Computed values

Q: What does r2SCAN give for monoclinic Eu6Mg7H26 (C2/m)?
A: The NN Mg–H separation is 1.87 angstrom and the NN Eu–H separation is 2.36 angstrom.

Q: What does r2SCAN give for monoclinic MnAu6Ga2 (C2/c)?
A: The NN Au–Ga separation is 2.58 angstrom and the NN Mn–Au separation is 2.73 angstrom.